Calculated properties

HSE06+D3 gives C5H8NO3PTe in P21/c a mean distance from the Te site to its 2 nearest neighbours of 2.424 Å.

rev-vdW-DF2 gives Se3Te2 in Cc a mean distance from the Te site to its 2 nearest neighbours of 2.593 Å.

r²SCAN+D3(BJ) predicts that C18H12N2Te2 in C2 has a mean distance from the Te site to its 2 nearest neighbours of 2.042 Å.